First-principles data

At the r²SCAN + SOC level, C15H16F3NO4 in P-1 shows a r2SCAN gap with the coupling of 2.73 eV.